Calculated properties

formula & space group & functional & remark & result \\
\hline
tetragonal PdRhY$_2$ & P4/mmm & DFT (r2SCAN) & - & interband ε2 (3 eV) 7.9; interband ε2 (5 eV) 9.1 \\
tetragonal CdTl$_2$Br$_2$F$_2$ & I4/mmm & r2SCAN+rVV10 & - & energy of formation -1.61 eV/atom \\
tetragonal Sn$_4$Pd$_{15}$Y & P4/mmm & DFT (r2SCAN) & - & absorption of a small sphere in water (400 to 700 nm) 14 μm²/μm³; absorption of a small sphere in water (700 to 1350 nm) 3.0 μm²/μm³ \\
tetragonal SnIn$_3$ & P4/mmm & DFT (r2SCAN) & elastically unstable & elastic constant (C11) 40.5 GPa; elastic constant (C12) 51.9 GPa; elastic constant (C13) 42.2 GPa; elastic constant (C33) 48.5 GPa; elastic constant (C44) 10.7 GPa; elastic constant (C66) 3.2 GPa \\
Na3ScMo2O6 & C2/m, no. 12 & hybrid DFT (HSE06) & - & sizes of the largest moments within atomic spheres (Mo) 1.68 μB \\
triclinic C$_{12}$H$_{14}$N$_2$O$_{10}$U & P$\bar{1}$ & hybrid DFT (HSE06) & - & calculated band gap 3.78 eV \\
CsTl2YF6 & R-3 & DFT (r2SCAN) & - & nearest neighbours (Y–F) 2.18 Å; nearest neighbours (Tl–F) 2.76 Å; nearest neighbours (Cs–F) 2.96 Å \\
cubic CdAu$_2$Y & Fm$\bar{3}$m & DFT (r2SCAN) & - & interband ε2 (3 eV) 6.1; interband ε2 (5 eV) 6.3 \\
orthorhombic CuPdIrZr & Pmmm & DFT (r2SCAN) & - & reflectance (450 nm) 65 %; reflectance (550 nm) 65 %; reflectance (633 nm) 62 %; reflectance (650 nm) 62 % \\
TaVRu2Sb2 & Pm & DFT (r2SCAN) & - & volume 18.8 Å³/atom \\
trigonal MoWSe$_2$S$_2$ & P$\bar{3}$m1 & r2SCAN+rVV10 & - & distance to the next valence band 0.10 eV \\
rhombohedral NaSbTeS & R3m & r2SCAN+rVV10 & - & energy above hull 41 meV/atom; cohesive energy 3.01 eV/atom; density 4.75 g/cm³; formation energy with spin-orbit coupling -0.622 eV/atom \\
trigonal Al$_2$Pt$_2$PdLa & P$\bar{3}$m1 & DFT (r2SCAN) & - & reflectance (450 nm) 52 %; reflectance (550 nm) 63 %; reflectance (633 nm) 63 %; reflectance (650 nm) 63 % \\
monoclinic CdAg$_2$SiTe$_2$Se$_2$ & C2 & hybrid DFT (HSE06) & - & calculated band gap 1.33 eV \\
orthorhombic PdCa$_3$Sr & Amm2 & DFT (r2SCAN) & - & width of hyperbolic range 0.00 eV; mean interband ε2 from 800 to 2500 nm 31 \\
tetragonal Au$_4$Rb$_{10}$O$_3$ & I4/mmm & DFT (r2SCAN) & - & volume 34.8 Å³/atom \\
tetragonal Y$_4$GeSe$_3$ & I4/mmm & DFT (r2SCAN) & - & electrons per atom (filled shells, Y 4d) 2.1; electrons per atom (filled shells, Ge 4s) 1.3; band centre from the Fermi level (filled shells, Ge 4s) -8.73 eV; electrons per atom (filled shells, Ge 4p) 3.3; band centre from the Fermi level (filled shells, Ge 4p) -2.22 eV; electrons per atom (filled shells, Se 4p) 4.6 \\
hexagonal Pt$_2$Ca & P6$_3$/mmc & DFT (r2SCAN) & - & elastic constant (C11) 246 GPa; elastic constant (C12) 114 GPa; elastic constant (C13) 87.6 GPa; elastic constant (C33) 241 GPa; elastic constant (C44) 34.2 GPa \\
orthorhombic GaMnSr$_2$O$_5$ & Fmmm & r2SCAN+U & - & hole mass (along c) 1.2 m_e; hole mass (along b) 2.8 m_e; hole mass (along a) 3.2 m_e \\
monoclinic RhBa$_6$S$_2$Cl$_3$ & C2/m & r2SCAN+rVV10 & - & magnetisation 0.026 T; spin polarisation at Fermi level 0.0 % \\
tetragonal FeTa$_4$Ge & P4/mcc & DFT (r2SCAN) & - & nearest neighbours (Fe–Fe) 2.51 Å; nearest neighbours (Ge–Ge) 2.51 Å; nearest neighbours (Ta–Fe) 2.59 Å \\
orthorhombic Zn$_2$Ir$_3$La$_3$ & Cmcm & DFT (r2SCAN) & - & field gradient Vzz (Zn) 1.99 ×10²¹ V/m²; field gradient's asymmetry (Zn) 0.30; quadrupole coupling size (Zn) 5.88 MHz; highest NQR line (Zn) 1.74 MHz \\
orthorhombic Au$_8$Sr$_3$ & Immm & DFT (r2SCAN) & - & absorption of a small sphere in water (400 to 700 nm) 27 μm²/μm³; absorption of a small sphere in water (700 to 1350 nm) 8.0 μm²/μm³ \\
monoclinic SnCaGeO$_5$ & C2/c & r2SCAN + spin-orbit coupling & - & valence spin splitting 0.00 meV; valence spin splitting coefficient α 0.00 eV Å; conduction spin splitting 0.00 meV; conduction spin splitting coefficient α 0.00 eV Å \\